DFT results

compound, symmetry, case, theory, formation energy per atom [eV per atom]
Ba2ZnO3 (barium zinc oxide), Immm, -, r2SCAN meta-GGA, -2.33
ZrCuSiP, P4/nmm, -, r2SCAN meta-GGA, -0.79
LaPtGe (lanthanum platinum germanide), Pnma, no spin, r2SCAN meta-GGA, -1.14
Ni2ZrSi (nickel zirconium silicide), Fm-3m, -, GGA-PBE, -0.58